Computed values

At the ωB97X-D3(BJ) level, gaseous GaCl3(py)⁺ (doublet, cation of: trichloro(pyridine)gallium) shows a maximum Cl-Ga-N angle of 113 deg.